compound & case & functional & remark & result \\
\hline
Cu2O(100) surface bearing 5.6 bridging OH groups per nm², representing the native oxide of copper & H2O adsorbed on a full inhibitor layer of butanethiol (bound by BuSH + OH* → C4H9S* + H2O; 5.6 per nm²), in-plane cell area 1.43 nm², pressure of the gas 10 Pa & transition-state theory on rev-vdW-DF2//r2SCAN+rVV10 & r2SCAN+rVV10 missed its lab check on layers' densities and losses & log10 θeq of the intact molecule at 250 °C, neglecting reactions -8.3 \\
a-SiO2 (4.1 OH/nm²) & TiCl4 adsorbed on a full inhibitor layer of acetic acid (bound by AcOH + OH* → C2H3O2* + H2O; 3.4 per nm²), less one molecule per cell,, in-plane cell area 1.45 nm², pressure of the gas 10 Pa & transition-state theory on rev-vdW-DF2//r2SCAN+rVV10 & not checked against measurements; one patch of a glass that a learned potential made; the slab has a lower form; with estimated vibrations & log10 θeq of the intact molecule at 250 °C, neglecting reactions -6.1 \\
clean Mo(110) & MoCl5 adsorbed on a full inhibitor layer of diethyl sulfide (bound by Et2S → C2H5S* + C2H5*; 2.6 per nm²), less one molecule per cell,, in-plane cell area 1.54 nm², pressure of the gas 10 Pa & transition-state theory on r2SCAN+rVV10 & not checked against measurements; the reference layer relaxed to a lower form; with estimated vibrations & log10 θeq of the intact molecule at 400 °C, neglecting reactions 0.0 \\
clean Ru(0001) & tetrakis(ethylmethylamido)hafnium adsorbed on a full inhibitor layer of butylphosphonic acid (bound by BuPO3H2 → PC4H10O3* + ½ H2; 5.7 per nm²), less one molecule per cell,, in-plane cell area 1.57 nm², pressure of the gas 10 Pa & transition-state theory on optB88-vdW//r2SCAN+rVV10 & not checked against measurements; the reference layer relaxed to a lower form; with estimated vibrations & log10 θeq of the intact molecule at 250 °C, neglecting reactions -8.4 \\
amorphous Al2O3 with 7.2 OH per nm² & tricarbonyl(trimethylenemethane)ruthenium adsorbed on a full inhibitor layer of butylphosphonic acid (bound by BuPO3H2 + OH* → PC4H10O3* + H2O; 5.4 per nm²), less one molecule per cell,, 1.11 nm² cell, gas at 10 Pa & transition-state theory on r2SCAN+rVV10 & not checked against measurements; one patch of a glass that a learned potential made; the reference layer relaxed to a lower form; the slab has a lower form; with estimated vibrations & log10 θeq of the intact molecule at 250 °C, neglecting reactions -8.7 \\
a-Si3N4 with 4.3 NH2/nm² and 4.3 NH/nm² & WCl5 adsorbed on a full inhibitor layer of acetic acid (bound by AcOH + NH2* → C2H3O2* + NH3; 4.3 per nm²), less one molecule per cell,, in-plane cell area 1.16 nm², pressure of the gas 10 Pa & transition-state theory on r2SCAN+rVV10 & not checked against measurements; one patch of a glass that a learned potential made; the slab has a lower form; with estimated vibrations & log10 θeq of the intact molecule at 400 °C, neglecting reactions -4.2 \\
a-HfO2 (6.7 OH/nm²) & HfCl4 adsorbed on a full inhibitor layer of ethanol (bound by EtOH + OH* → C2H5O* + H2O; 5.9 per nm²), in-plane cell area 1.19 nm², pressure of the gas 10 Pa & transition-state theory on r2SCAN+rVV10 & not checked against measurements; one patch of a glass that a learned potential made; with estimated vibrations & log10 θeq of the intact molecule at 250 °C, neglecting reactions -8.2 \\
OH-covered wurtzite CoO(0001) (5.7 bridging OH/nm²) as a model for the native oxide on Co & acetylacetone (enol) adsorbed, in-plane cell area 1.40 nm², pressure of the gas 10 Pa & transition-state theory on HSE06-D3(BJ)//r2SCAN+rVV10 & not checked against measurements & log10 θeq of the intact molecule at 250 °C, neglecting reactions -7.4 \\
clean TiN(100) & (1-ethyl-1,4-cyclohexadiene)(ethylbenzene)ruthenium adsorbed on a full inhibitor layer of aniline (bound by aniline → C6H6N* + ½ H2; 4.5 per nm²), less one molecule per cell,, in-plane cell area 1.78 nm², pressure of the gas 10 Pa & transition-state theory on r2SCAN+rVV10 & not checked against measurements; its electronic state is in doubt; with estimated vibrations & log10 θeq of the intact molecule at 250 °C, neglecting reactions -7.8 \\
clean Cu(111) & tricarbonyl(trimethylenemethane)ruthenium adsorbed on a full inhibitor layer of 2,2,6,6-tetramethyl-3,5-heptanedione (enol) (bound by Hthd → C11H19O2* + ½ H2; 1.3 per nm²), in-plane cell area 1.48 nm², pressure of the gas 10 Pa & transition-state theory on rev-vdW-DF2//r2SCAN+rVV10 & not checked against measurements; the inhibitors move aside, over an unknown barrier; with estimated vibrations & log10 θeq of the intact molecule at 250 °C, neglecting reactions -12.4 \\
hydroxylated m-ZrO2(-111) surface (4.5 bridging OH/nm²) & MoO2Cl2 adsorbed on a full inhibitor layer of trimethoxy(propyl)silane (bound by Si(nPr)(OMe)3 + H* → SiC5H13O2* + CH4O; 2.3 per nm²), in-plane cell area 1.33 nm², pressure of the gas 10 Pa & transition-state theory on rev-vdW-DF2//r2SCAN+rVV10 & not checked against measurements; with estimated vibrations & log10 θeq of the intact molecule at 400 °C, neglecting reactions -11.9 \\
a-TiO2 (4.1 OH/nm²) & tricarbonyl(trimethylenemethane)ruthenium adsorbed on a full inhibitor layer of acetylacetone (enol) (bound by Hacac + OH* → C5H7O2* + H2O; 2.0 per nm²), in-plane cell area 1.46 nm², pressure of the gas 10 Pa & transition-state theory on ωB97M-V//r2SCAN+rVV10 & not checked against measurements; one patch of a glass that a learned potential made; with estimated vibrations & log10 θeq of the intact molecule at 250 °C, neglecting reactions -6.0 \\
native oxide of molybdenum, modeled as amorphous MoO3 with 4.1 OH per nm² & HfCl4 adsorbed on a full inhibitor layer of (dimethylamino)trimethylsilane (bound by SiMe3(NMe2) + H* → SiC3H9* + C2H7N; 2.7 per nm²), in-plane cell area 1.46 nm², pressure of the gas 10 Pa & transition-state theory on ωB97M-V//r2SCAN+rVV10 & not checked against measurements; one patch of a glass that a learned potential made; with estimated vibrations & log10 θeq of the intact molecule at 250 °C, neglecting reactions -3.2 \\
amorphous InGaZnO4 with 6.9 OH per nm² & tricarbonyl(trimethylenemethane)ruthenium adsorbed on a full inhibitor layer of butanethiol (bound by BuSH + OH* → C4H9S* + H2O; 5.2 per nm²), less one molecule per cell,, 1.16 nm² cell, gas at 10 Pa & transition-state theory on rev-vdW-DF2//r2SCAN+rVV10 & not checked against measurements; one patch of a glass that a learned potential made; the slab has a lower form; with estimated vibrations & log10 θeq of the intact molecule at 250 °C, neglecting reactions -10.5 \\
bare W(110) & bis(ethylbenzene)molybdenum adsorbed on a full inhibitor layer of bis(dimethylamino)dimethylsilane (bound by SiMe2(NMe2)2 → SiC4H12N* + C2H6N*; 1.3 per nm²), less one molecule per cell,, 1.48 nm² cell, gas at 10 Pa & transition-state theory on rev-vdW-DF2//r2SCAN+rVV10 & not checked against measurements; a structure isn't fully relaxed; crowded by its periodic images; with estimated vibrations & log10 θeq of the intact molecule at 250 °C, neglecting reactions 0.0 \\
bare TiSi2(001) in the C54 phase & MoO2Cl2 adsorbed on a full inhibitor layer of butanal (bound by butanal → C4H7O* + H*; 3.8 per nm²), less one molecule per cell,, in-plane cell area 1.57 nm², pressure of the gas 10 Pa & transition-state theory on optB88-vdW//r2SCAN+rVV10 & not checked against measurements; the slab has a lower form; with estimated vibrations & log10 θeq of the intact molecule at 400 °C, neglecting reactions 0.0 \\